DFT results

## beryllium monosulfide (space group P63mc)
r²SCAN+rVV10 results
density: 2.38 g/cm3
E_compound − E_competing phases: -1234 meV per atom
crystal binding energy relative to isolated atoms: 4.72 eV atom⁻¹
lab value: BeS (F-43m): cohesive energy 824 kJ/mol (heats of formation); BeS (cubic, F-43m): density 2.36 g/cm³ (298 K)

## AuTi2N MAX phase
r²SCAN+rVV10 results
density: 9.64 g/cm3
E_compound − E_competing phases: 39 meV per atom
crystal binding energy relative to isolated atoms: 5.87 eV atom⁻¹
electronic density of states at the Fermi level N(E_F): 0.36 per eV per atom

## SrRh2Ga2 (space group I4/mmm)
GGA-PBE results
magnetic moment per atom: 0.00 μB/atom

## PdNa2H5 (space group P4/mmm)
GGA-PBEsol results
magnetic moment per atom: 0.00 μB/atom